Calculated properties

We ran DFT-r2SCAN on an O atom (bonded to 1 In, 1 Ga and 1 Zn; 3.03 Å from the defect) at an O vacancy holding one H (charge +1; as H on metal; the missing O was bonded to 3 In and 1 Zn; nearest metals In at 2.1 Å, In at 2.3 Å, In at 2.4 Å, Zn at 2.4 Å and Zn at 3.0 Å) in amorphous InGaZnO4 (a-InGaZnO4) (remark: such values missed their lab check; a learned potential made the glass) and found that its NQCC C_Q for ¹⁷O is -4.06 MHz and its electric-field-gradient (EFG) asymmetry η is 0.61.